Simulation summary

Within r²SCAN, LaPd7Cu5 (Imm2) is found to have a wavelength of the dip in R(λ) of 480 nm and a dip reflectivity R_dip of 51 %.